We ran rev-vdW-DF2 on Si₂H₆ adsorbed on Rh(111) already carrying 9.9 F adatoms per square nanometre (slab area 1.01 × 10⁻¹⁴ cm² per cell) (remark: it may split as it lands) and found that its nearest surface Rh distance from adsorbate Si is 2.39 angstrom, its nearest surface Rh distance from adsorbate H is 1.62 angstrom, its maximum Si–H bond distance in the adsorbate is 1.82 angstrom and its intra-adsorbate Si–Si bond length is 2.35 angstrom.